DFT results

compound	symmetry	case	functional	remark	result
α-quartz silica	-	Ga at the Si position, total magnetic moment 1 μB for q = 0 and 0 μB for q = -1	DD-r2SCAN + one-dimensional multiphonon theory with HSE06 coupling	from an extrapolated curve; other routes probably dominate; near or past the s-wave limit, so it only shows fast capture; such values missed their lab check badly, and real capture can be far faster	hole trapping cross-section at 300 K, direct multiphonon mechanism, trap charge -1 before capture 1.5e-16 cm²
InGaZnO4 (amorphous, quench rate = 270 K/ps)	-	In atom (neighbours O at 2.12, 2.18, 2.20, 2.21 and 2.32 Å; nearest metal Ga at 3.02 Å; 3.52 Å from the defect) at an O vacancy holding one H (charge 0; as H on metal; the missing O was bonded to 2 In and 2 Zn; nearest metals Zn at 1.9 Å, In at 2.0 Å, In at 2.5 Å, Zn at 2.8 Å and In at 3.5 Å)	r²SCAN	a learned potential made the glass; this form is never the stable one in HSE06	s-like net spin within the atom's PAW radius 0.008 electrons; α minus β p-electron population in the atom's PAW sphere 0.025 electrons; d component of the site-projected spin magnetisation (PAW sphere) 0.017 electrons
amorphous oxide with a metal composition of In:Ga:Zn = 5:1:6	-	Zn atom (bonded to 3 O; to 5 O without the defect; 3.47 Å from the defect) at interstitial H (charge -1; as a hydroxyl; nearest metals Zn at 2.4 Å, Zn at 2.5 Å, In at 2.6 Å, In at 2.6 Å and In at 3.1 Å)	HSE06 on r2SCAN geometries	such values missed their lab check; a learned potential made the glass; it may ionize in a larger cell; metals trap two of the electrons, and in HSE06 such forms are almost never as stable as charge +1; includes a lasting rearrangement of the glass	⁶⁷Zn NQCC (C_Q) 51.5 MHz
pristine monoclinic HfO2(-111)	-	one impact of a neutral 25 eV Ar atom, incident along the normal, aimed at a point 0.1 Å from the highest Hf atom, on a line that passes 1.69 Å from O at the top and 0.10 Å from Hf 0.9 Å below the top, slab at 0 K	RPBE molecular dynamics	not checked against measurements; one trajectory, not a mean	number of slab bonds that remain broken 0.00
gas-phase reaction BCl2(OEt) → BCl2 + OEt	-	-	a collision-limit estimate on CCSD(T)//PBE0-D3(BJ)	not checked against measurements	log10 of the upper-bound first-order rate constant (s⁻¹) in the high-pressure limit at 200 °C -43.2; log10 of the upper-bound first-order rate constant (s⁻¹) in the high-pressure limit at 300 °C -32.2; log10 of the upper-bound first-order rate constant (s⁻¹) in the high-pressure limit at 400 °C -24.5
β-Si3N4(0001) surface terminated with 6.0 OH nm⁻² and 6.0 NH nm⁻²	-	reaction O-H* + MoO2Cl2 → O-MoO2Cl* + HCl at a full inhibitor layer of bis(dimethylamino)dimethylsilane (bound by SiMe2(NMe2)2 + H* → SiC4H12N* + C2H7N; 2.0 per nm²), slab cell with a surface area of 1.50 nm²	r2SCAN+rVV10	not checked against measurements; an unconfirmed saddle; the slab has a lower form	apparent activation energy relative to the separated reactants 0.99 eV; activation barrier from the adsorbed state 1.66 eV
AlHI2(ads) → AlI2(ads) + H(ads) on the Mo(110) surface	-	-	rev-vdW-DF2	this method missed its lab check; a bond is so stretched that an adsorbate may be little more than its pieces; no saddle, as the path falls straight to the products; a reactant or product has no intact minimum; further bonds break past the saddle	ΔE_max of the proposed path vs. adsorbed reactant 0.10 eV
CH3CH(CH3)C(CH3)CH3(ads) → CH3C(CH3)C(CH3)CH3(ads) + H(ads) on the Ru(10-15) surface	-	-	RPBE//rev-vdW-DF2	not checked against measurements	ΔEr (each adsorbed species calculated separately) -0.62 eV
hydroxyl-terminated α-Al2O3(0001) at a bridging OH coverage of 15.3 nm⁻²	-	C atom (in C5HF6O2, which has no bond to the surface; bonded to 3 F and C; one of 2 alike) of reacted hexafluoroacetylacetone (enol) (split into C5HF6O2 (with no bond to the surface) and H (on O)), coverage = 0.73/nm2	PBEsol ΔSCF on r2SCAN+rVV10 geometries	not checked against measurements; other products may be lower	ΔEB(C 1s) relative to the free Hhfac molecule's C bonded to 3 F and C (non-H neighbours at 1.32, 1.34, 1.35 and 1.54 Å) -2.25 eV
the gas-phase dissociative ionization e⁻ + HfH3(SH) → HfH2(SH) + H⁺ + 2 e⁻	-	-	r2SCAN-D4//ωB97X-D3(BJ)	not checked against measurements	thermochemical threshold at 0 K 16.85 eV
alpha-germanium	-	N–C complex (N_Ge–C_Ge), at the measured lattice, charge -3, atom: Ge with 1 N at 1.87 Å and 3 Ge at 2.44 to 2.45 Å, 1.9 Å from the defect	HSE06 ΔSCF on r2SCAN geometries	such values missed their lab check; one k-point can split like atoms by about 0.3 eV	Ge 2p XPS chemical shift relative to the defect-free host -0.19 eV
C	Fd-3m	Mg on C's site, charge +1, spin 3/2, about Td symmetry, nucleus: C with 4 C at 1.52 to 1.55 Å, 2.31 Å from the atom with the most spin, mean of 12 alike	PBEsol on HSE06 geometries	-	isotropic ¹³C hyperfine coupling constant 7.74 MHz; dipolar ¹³C hyperfine coupling constant T (A∥ = a_iso + 2T) 1.84 MHz; net spin within the atom's Voronoi cell 0.041 electrons